DFT results

Task: estimate the DFT (r2SCAN) result for monoclinic Hf2Zr6C5O4(20-1) surface [C2/m].
Answer: surface energy per unit area 1.23 J m-2

Q: What does DFT (r2SCAN) give for hexagonal GeSi7(10-10) surface [P63mc]?
A: The surface energy per unit area is 1.24 J m-2.